Simulation summary

When cubic Ag3 Ge1 O4 (space group P-43n) is calculated with r2SCAN, the magnetic moment is 0.12 μB/atom.

We ran r²SCAN+rVV10 on monoclinic potassium lead uranium sulfide (K3Pb2US6) (space group C2/m) and found that its magnetic moment is 0.08 μB/atom.